ZrO2 with the monoclinic P21/c structure and 3.12% cationic substitution by Ti, 0 GPa, Zr31TiO64 quasirandom supercell, single configuration by GGA-PBEsol (remark: not checked against measurements) -> ⟨ε_∞⟩ 5.37
monoclinic (P21/c) HfO2 with V on 3.12% of cation sites and N on 1.56% of anion sites, 0 GPa, Hf31VO63N quasirandom supercell, single configuration by GGA-PBEsol (remark: not checked against measurements) -> ⟨ε_∞⟩ 5.08
P21/c monoclinic phase of ZrO2 with Ba dopants on 3.12% of cation sites and Ta co-dopants on 6.25%, 0 GPa, Zr29Ta2BaO64 quasirandom supercell, single configuration by HSE (remark: not checked against measurements) -> ⟨ε_∞⟩ 4.55
Ti-doped tetragonal Hf0.5Zr0.5O2 (P42/nmc) with 18.8% of the cation sites substituted, 0 GPa, Hf13Zr13Ti6O64 quasirandom supercell, single configuration by HSE (remark: not checked against measurements; the tetragonal cell is distorted, and is tetragonal only on average; the cell is held, and may deform if free) -> ⟨ε_∞⟩ 4.67